{"formula": "La-Ir-Ag compound La2IrAg", "sg": "#166", "xc": "optB88-vdW", "average electron speed at the Fermi level [10⁵ m/s]": 3.927}
{"formula": "Zr-Au compound Zr3Au", "sg": "#123", "xc": "MS-B86bl", "remark": "doubtful", "average electron speed at the Fermi level [10⁵ m/s]": 2.816}